Computed values

hydroxylated α-cristobalite SiO2(101) with 4.9 single silanols per nm², reaction O-WCl4* + GeH4 → O-WHCl3* + GeH3Cl (ligand swap with a co-reactant; following O-H* + WCl5 → O-WCl4* + HCl; the grafted W is bonded to one O and one OH of the surface), 1.63 nm² cell
functional: transition-state theory on rev-vdW-DF2//r2SCAN+rVV10
remark: not checked against measurements
log10 of the rate of crossing the barrier in s⁻¹ (from the gas at 1 Torr, per free site, 100 °C): -6.8
log10 of the rate of crossing the barrier in s⁻¹ (from the gas at 1 Torr, per free site, 200 °C): -4.7
log10 of the rate of crossing the barrier in s⁻¹ (from the gas at 1 Torr, per free site, 300 °C): -3.3
log10 of the rate of crossing the barrier in s⁻¹ (from the gas at 1 Torr, per free site, 400 °C): -2.3
log10 of the rate constant of crossing the barrier in s⁻¹ (from the adsorbed state, 100 °C): -0.2
log10 of the rate constant of crossing the barrier in s⁻¹ (from the adsorbed state, 200 °C): 2.5

Cl-covered Si(001)-2×1, reaction SiH3(g) + Cl* → SiH3Cl(g) (abstraction by a radical) at a surface Ge atom next to Ge, 2.36 nm² cell
functional: transition-state theory on r2SCAN+rVV10
remark: this method missed its lab check on barriers; a barrierless path may exist
log10 of the rate of crossing the barrier in s⁻¹ (from the gas at 1 Torr, per free site, 400 °C): 4.4
log10 of the rate of crossing the barrier in s⁻¹ (from the gas at 1 Torr, per free site, 600 °C): 4.4
log10 of the rate of crossing the barrier in s⁻¹ (from the gas at 1 Torr, per free site, 800 °C): 4.4
log10 of the rate of crossing the barrier in s⁻¹ (from the gas at 1 Torr, per free site, 1000 °C): 4.4

Si(100)-(2×1), with one F on each dimer atom, etch step (*Si)2(*SiF)CF + HF(g) → (*Si)(*SiF)CHF + *SiF (HF breaking the C-Si back bond; C in place of the reacting Si atom), 1.18 nm² cell
functional: transition-state theory on r2SCAN+rVV10
remark: this method missed its lab check on barriers
log10 of the rate of crossing the barrier in s⁻¹ (from the gas at 1 Torr, per free site, 25 °C): -18.6
log10 of the rate of crossing the barrier in s⁻¹ (from the gas at 1 Torr, per free site, 250 °C): -9.4
log10 of the rate of crossing the barrier in s⁻¹ (from the gas at 1 Torr, per free site, 600 °C): -4.3
log10 of the rate constant of crossing the barrier in s⁻¹ (from the adsorbed state, 25 °C): -15.6
log10 of the rate constant of crossing the barrier in s⁻¹ (from the adsorbed state, 250 °C): -3.5
log10 of the rate constant of crossing the barrier in s⁻¹ (from the adsorbed state, 600 °C): 2.9

β-Si3N4(0001) passivated by 6.0 NH2 and 6.0 NH per nm², etch step (*N)2(*NH)Si(NH2) + H2O(g) → (*N)2(*NH)Si(OH) + NH3(g) (H2O replacing NH2), 1.50 nm² cell
functional: transition-state theory on rev-vdW-DF2//r2SCAN+rVV10
remark: r2SCAN+rVV10 missed its lab check on barriers
log10 of the rate of crossing the barrier in s⁻¹ (from the gas at 1 Torr, per free site, 25 °C): -18.5
log10 of the rate of crossing the barrier in s⁻¹ (from the gas at 1 Torr, per free site, 250 °C): -9.9
log10 of the rate of crossing the barrier in s⁻¹ (from the gas at 1 Torr, per free site, 600 °C): -5.2
log10 of the rate constant of crossing the barrier in s⁻¹ (from the adsorbed state, 25 °C): -14.1
log10 of the rate constant of crossing the barrier in s⁻¹ (from the adsorbed state, 250 °C): -3.0
log10 of the rate constant of crossing the barrier in s⁻¹ (from the adsorbed state, 600 °C): 2.8

dimer-reconstructed Ge(100)-(2×1) surface with each dimer atom capped by one Cl, etch step H(g) → H (on its neighbour Ge), with the surface's Ge-Ge parted (the first reaction of H• near the Ge-Ge back bond of (*Ge)2GeCl2; once the site has reacted with 1 Cl2), 1.28 nm² cell
functional: transition-state theory on HSE06-D3(BJ)//r2SCAN+rVV10
remark: this method missed its lab check on barriers; a lower path may exist; another bond may react more easily; includes the strain of a crowded layer; semilocal DFT tends to lower or remove radicals' barriers; the saddle may be that of another motion
log10 of the rate of crossing the barrier in s⁻¹ (from the gas at 1 Torr, per free site, 25 °C): 4.6
log10 of the rate of crossing the barrier in s⁻¹ (from the gas at 1 Torr, per free site, 250 °C): 4.9
log10 of the rate of crossing the barrier in s⁻¹ (from the gas at 1 Torr, per free site, 600 °C): 5.1